trigonal Mg$_2$ZnO$_3$ in P$\bar{3}$m1
functional: DFT-r2SCAN
computed widest band gap in the vicinity of the Fermi level: 3.885 eV
computed energy gap between occupied and unoccupied states: 3.885 eV

orthorhombic La$_2$Ti$_2$O$_7$ in Cmc2$_1$, Ga$_{Ti}$ (site 2 of 2), 1 in 8
functional: DFT-HSE06
computed widest band gap in the vicinity of the Fermi level: 3.258 eV
computed energy gap between occupied and unoccupied states: 1.196 eV
net spin magnetic moment per cell: 1 Bohr magnetons
largest local spin magnetic moment μ$_{spin}$: 0.556 Bohr magnetons
measured: undoped La2Ti2O7 (monoclinic perovskite, P21): band gap 3.8 eV